Within PBEsol ΔSCF on r²SCAN+rVV10 geometries, a C atom (in C6H16NSi; bonded to H, N and 2 C; one of 2 alike) of reacted SiH3(NiPr2) (split into C6H16NSi (on O) and H (on Si)) on amorphous SiO$_{2}$ surface at a coverage of 4.1 OH per nm² (areal coverage of 0.69 per square nanometer) (remark: its lab check passed, but had no case like this; one small patch, and a learned potential made the glass; the surface is metastable, as it has a lower form; other products may be lower) is found to have a core-level C 1s binding energy (from the vacuum level of the adsorbate-free surface, calibrated to one measured line) of 291.55 eV.

A C atom (bonded to H and 2 C, and to Ru of the surface; one of 3 alike) of intact adsorbed aniline on bare Ru(0001) (coverage 0.99 per nm²) was studied in PBEsol ΔSCF on r²SCAN+rVV10 geometries (remark: its lab check passed, but had no case like this), where its core-level C 1s binding energy (from the Fermi level, calibrated to one measured line) equals 284.63 eV.

Within r²SCAN ΔSCF on r²SCAN+rVV10 geometries, a C atom (bonded to 3 H and C) of intact adsorbed SiMe3(OEt) on hydroxylated monoclinic HfO2(-111), with 2.3 terminal OH and 2.3 bridging OH per nm² (coverage 0.76 per nm²) (remark: its lab check passed, but had no case like this) is found to have a core-level C 1s binding energy (from the vacuum level of the adsorbate-free surface, calibrated to one measured line) of 290.28 eV.